r2SCAN predicts that ordered SrHf0.25Zr0.75O3 in P-1, no. 2 (at 600 K) has a frequency below which heat is carried (50%) of 66 cm-1 and a frequency below which heat is carried (90%) of 322 cm-1.
r2SCAN+U gives Mg3VO4 in Cmmm (at 300 K) a frequency below which heat is carried (50%) of 142 cm-1 and a frequency below which heat is carried (90%) of 332 cm-1.